When Bi4Nb2O11 (P-1) is calculated with r2SCAN + SOC, the valence spin splitting is 0.00 meV, the valence spin splitting coefficient α is 0.00 eV Å, the conduction spin splitting is 0.00 meV and the conduction spin splitting coefficient α is 0.00 eV Å. When KAcTeSe (R3m) is calculated with r2SCAN+rVV10, the theoretical band gap is 2.30 eV. When ScZrP (Pnma) is calculated with r2SCAN meta-GGA, the quadrupole coupling size (Zr) is 12.9 MHz, the highest NQR line (Zr) is 3.59 MHz, the field gradient Vzz (P) is 2.45 ×10²¹ V/m² and the field gradient's asymmetry (P) is 0.46. When CsSr2Nb3O10 (P4/mmm) is calculated with r2SCAN meta-GGA, the gap slope with pressure is -4.1 meV/GPa, the theoretical gap slope with log volume is 0.36 eV and the hydrostatic bulk modulus is 87.2 GPa.